Computed values

crystal	symmetry	functional	remark	result
SnWMo2O8	No. 2	DFT (r2SCAN)	-	max. atomic moment 0.55 μB; magnetization 0.00 T; energetic preference for ferromagnetism over the lowest-lying alternative ordering -23 meV per magnetic atom
AlHf5N8	No. 216	DFT (r2SCAN)	the magnetic order is undecided	max. atomic moment 0.12 μB; magnetization 0.06 T; magnitude of the spin polarization at the Fermi level 86 %; energetic preference for ferromagnetism over the lowest-lying alternative ordering 3 meV per magnetic atom